Simulation summary

Crystal; System; Functional; Remark; ¹⁷O NMR quadrupolar coupling parameter C_Q [MHz]; Electric-field-gradient (EFG) asymmetry η
amorphous InGaZnO4 of low density (5.53 g/cm³); O atom (bonded to 3 In and 1 Zn at 2.00 to 2.49 Å), defect-free, quenched sample 1; DFT (r2SCAN); "such values missed their lab check; a learned potential made the glass"; -2.48; 0.87